Simulation summary

La2Cu6In (space group P-3m1), in the unit cell of La2Cu6Al
functional: r²SCAN
electronic density of states near the Fermi level (within about 0.2 eV): 0.498 states/eV per atom

LaCu2Ga (space group P63/mmc)
functional: r²SCAN
V/N: 19.5 A^3/atom

C12H6N2O2S2 (space group P21/c), P = 6 GPa
functional: rVV10
remark: doubtful
electron band mass: 1.40 m_e

Ba2TiSnO6 (space group P4/mmm), -0.75% uniaxial deformation along [001]
functional: GGA-PBEsol
theoretical Eg (direct): 2.065 eV

C10H6N2O4 (space group P-1), P = 1.5 GPa
functional: rVV10
lowest zone-center optical phonon frequency (negative if imaginary): 57.09 cm-1

Br3F (space group Cmc21)
functional: DD-r2SCANH
theoretical Eg: 3.86 eV

SnSi4C (space group P3m1)
functional: rev-vdW-DF2
ΔEf: 0.28 eV per atom

NbCr6Mo (space group P4/mmm)
functional: r²SCAN
electronic density of states near the Fermi level (within about 0.2 eV): 0.503 states/eV per atom

CoAl (cobalt aluminide) (space group R-3m)
functional: WC
ΔEf: -0.25 eV per atom
observed: CoAl (ξ): formation enthalpy -110 kJ/mol, or -0.572 eV/atom

WOBr3 (space group C2/m)
functional: MS-PBEl
electronic density of states near the Fermi level (within about 0.2 eV): 0.939 states/eV per atom

ordered AlP0.25As0.75 (space group Amm2), in the unit cell of Ga4PAs3
functional: GGA-PBEsol
compression modulus: 80 GPa

C4H11NO2S (space group Pmn21)
functional: r2SCAN+rVV10
electron band mass: 1.00 m_e